Formula  Space group  Case  Theory  Remark  Highest phonon wavenumber at q = 0 (without LO–TO splitting) [cm-1]  expt.
Hf3Sn  Pm-3n, No. 223  same cell size and shape as Nb3Sn  r²SCAN  without LO-TO splitting  228  -
In7P5Sb2  R3m, No. 160  -  r²SCAN  without LO-TO splitting  322  -
C5Nb2Si2Zr  P3m1, No. 156  -  r²SCAN  without LO-TO splitting  779  -
trigonal selenium  P3121, No. 152  under uniaxial strain of +1.5% in the [1-100] direction, other dimensions fixed  HSE06+D3  without LO-TO splitting  266  unstrained Se (trigonal, P3121): highest zone-centre phonon = 237 cm⁻¹ (A1 Raman)
NTaTi3  Pm-3m, No. 221  -  r²SCAN  without LO-TO splitting  578  -
LaTiNO2  I212121  -  r2SCAN+D3(BJ)  without LO-TO splitting  870  -
PtSeTe  C2/m  -  r2SCAN+D3(BJ)  without LO-TO splitting  214  -
CMoN2Nb2  I4/mmm, No. 139  -  MACE-MPA-0 (machine-learned potential)  without LO-TO splitting  675  -
cesium hexachloroantimonate  R-3, No. 148  -1.2% biaxial strain parallel to (0001)  r²SCAN  without LO-TO splitting  325  -
AuGe3Sr  I4mm, No. 107  -  SevenNet-0 (machine-learned potential)  without LO-TO splitting  187  -
yttrium oxyfluoride  F-43m, No. 216  same cell size and shape as LaOF  B1WC  without LO-TO splitting  323  -
beryllium oxide  P63/m, No. 176  -  PBEsol  without LO-TO splitting  1044  BeO (bromellite, P63mc): highest zone-centre phonon = 1097 cm⁻¹ (Raman)
CsTe2Y  P63/mmc, No. 194  -  PBEsol  without LO-TO splitting  188  -
Rh3Sb  P63/mmc  -  SevenNet-0 (machine-learned potential)  without LO-TO splitting  192  -
Au2GaMn  Fm-3m, No. 225  same cell size and shape as MnCu2Ga  r²SCAN  without LO-TO splitting  278  -
HfIn2MgO6  R3, No. 146  under uniaxial strain of -1.5% in the [11-20] direction  HSE06  without LO-TO splitting  679  -